First-principles data

We ran PBEsol on Sn2Pb2S2TeSe in C2/m, No. 12 (remark: doubtful: the cell and its end members may not have kept one structure) and found that its mixing enthalpy with respect to R-3m PbSnSSe and R-3m PbSnSTe is 10.67 meV per atom.